Calculated properties

Within HSE, AlIn3Sb2As2 (space group Cmm2, orthorhombic) (remark: doubtful: it includes the strain energy of another functional's geometry) is found to have an enthalpy of mixing ΔH_mix from the P-43m end members AlIn3As4 and AlIn3Sb4 of 26.84 meV/atom.